First-principles data

one CO molecule on free-standing monolayer h-BN with a triangular nine-atom hole (six B and three N) whose 9 rim atoms each carry one H was studied in RPBE-D3(0) on r2SCAN+rVV10 geometries (remark: r2SCAN+rVV10 missed its lab check on the few such cases measured; partly strain, at r2SCAN+rVV10's lattice constant), where its barrier to pass through the sheet from its deepest physisorption well equals 0.15 eV and its overall permeation barrier measured from the well inside the opening equals 0.152 eV.